Simulation summary

At the PBEsol+DMFT level, WMoGeSi$_{3}$ (P4/mmm, #123) shows a largest lasting moment of a d shell in the paramagnet of 0.000 μB, a largest instantaneous moment of a d shell of 1.681 μB and a mass enhancement of the quasiparticles of 1.033.
According to r2SCAN meta-GGA, Cs$_{2}$Pb$_{2}$I$_{3}$Cl$_{2}$Br (Amm2, #38) has a mean electronic relative permittivity of 4.392.
According to r2SCAN+rVV10, HfRuNiSi2 (I-4m2) has a volume of 14.2 Å³ per atom.
At the HSE06+D3(BJ) level, Ga4Br3Cl (Cm) shows a calculated band gap of 1.31 eV.
According to vdW-DF-cx, 3R-NbSe$_{2}$ has a density of states within about 0.2 eV of the Fermi level of 0.908 states/eV per atom and a mean Fermi velocity of 2.534 10⁵ m/s.
According to PET-OMat-S (machine-learned potential), TiTe (Pnma, #62) has a lowest optical phonon at the zone centre (negative if imaginary) of 85.38 cm⁻¹.
According to DFT-LDA, Sc$_{2}$HfN$_{2}$ (R-3m, #166) has a density of states within about 0.2 eV of the Fermi level of 0.445 states/eV per atom.
At the HSE06 hybrid DFT level, ZrSnSe$_{3}$Te (P3m1, #156) shows a density of states within about 0.2 eV of the Fermi level of 0.119 states/eV per atom.
At the DFT (PBEsol) level, Lu$_{2}$PdAg (P4/mmm, #123) shows an energy of formation of -0.62 eV per atom.
According to MACE-MPA-0 (machine-learned potential), SrAgZnGa (R3m, #160) has a volume of 24.6 Å³ per atom.
At the sX-LDA level, B$_{3}$PAsSb (P3m1, #156) (uniaxial [0001] strain of +1.6%) shows a calculated smallest direct gap of 1.923 eV.
At the HSE06 hybrid DFT level, Al$_{3}$GaN$_{4}$ (P-43m, #215) (remark: doubtful: it includes the strain energy of another functional's geometry) shows an energy of mixing from AlN and GaN in the F-43m structure of 0.367 meV/atom.
According to r2SCAN meta-GGA, In$_{3}$Al$_{4}$P$_{4}$Sb$_{3}$ (R3m, #160) has a calculated band gap of 0.00 eV.
According to SevenNet-0 (machine-learned potential), WSiC$_{2}$ (Pmc2$_{1}$, #26) has a lowest optical phonon at the zone centre (negative if imaginary) of 89.05 cm⁻¹.
According to HSE06 hybrid DFT, MoRh$_{2}$Al$_{3}$ (P4/mmm, #123) has a calculated band gap of 0.00 eV.
At the r2SCAN+SOC level, Ir$_{2}$AgZn$_{4}$ (Cmmm, #65) shows a volume of 15.3 Å³ per atom.
At the MS2 level, Pb2AsI (R3m) (remark: doubtful: it includes the strain energy of another functional's geometry) shows an energy of formation of -0.26 eV per atom.
According to HSE06 hybrid DFT, SrO$_{2}$ (C2/c, #15) has a calculated band gap of 5.12 eV.
At the DD-r2SCANH level, SrInS$_{2}$Cl (C2/m, #12) shows a calculated smallest direct gap of 3.771 eV.
At the r2SCAN meta-GGA level, La$_{3}$AuGa$_{2}$ (P4/mmm, #123) (remark: without LO-TO splitting) shows a top optical phonon of 131 cm⁻¹.
At the DFT-LDA level, Ba2PbSrO4 (Cmmm) shows a highest zone-centre vibration of the computed cell of 434.4 cm⁻¹.
At the HSE06 hybrid DFT level, Ag3PS4 (P-43m) (remark: without LO-TO splitting) shows a top optical phonon of 502 cm⁻¹.
At the PET-OMat-S (machine-learned potential) level, CsNa$_{2}$Bi (Fm-3m, #225) shows a volume of 35.8 Å³ per atom.
At the HSEsol level, Cd$_{3}$Zn$_{2}$Se$_{4}$Te (Cm, #8) shows a calculated band gap of 1.40 eV.